| Formula | System | Method | Remark | ΔE_B(Zn 1s, initial state) with respect to the pristine-film Zn average [eV] | Initial-state Zn 1s core-level shift (CLS) from the same atom's binding energy in the pristine structure [eV] |
|---|---|---|---|---|---|
| amorphous phase of In-Ga-Zn-O with 1:3:6 cation stoichiometry | Zn atom (bonded to 4 O; 2.05 Å from the defect) at an O vacancy with one H 4.0 Å away (charge -1; as H on metal; the missing O was bonded to 2 Ga and 2 Zn; the metals nearest to the vacant site are Ga at 1.3 Å, Zn at 1.8 Å, Zn at 2.0 Å, Zn at 3.1 Å and Ga at 3.6 Å) | DFT-r2SCAN | not checked against measurements; a learned potential made the glass; metals trap two of the electrons, and in HSE06 such forms are almost never as stable as charge +1; includes a lasting rearrangement of the glass; without the cell's charged background, about 0.2 eV higher per unit of positive charge; with the core hole its sign may differ | 0.07 | 0.10 |
| amorphous phase of In-Ga-Zn-O with 1:1:4 cation stoichiometry | Zn atom (bonded to 4 O; 3.61 Å from the defect) at an O vacancy with one H 2.1 Å away (charge -1; as H on metal; the missing O was bonded to 1 Ga and 2 Zn; the metals nearest to the vacant site are Ga at 1.5 Å, Zn at 1.6 Å, Zn at 1.9 Å, Ga at 3.3 Å and Zn at 3.4 Å) | DFT-r2SCAN | not checked against measurements; a learned potential made the glass; it may ionize in a larger cell; metals trap two of the electrons, and in HSE06 such forms are almost never as stable as charge +1; without the cell's charged background, about 0.2 eV higher per unit of positive charge; with the core hole its sign may differ | -0.31 | -0.04 |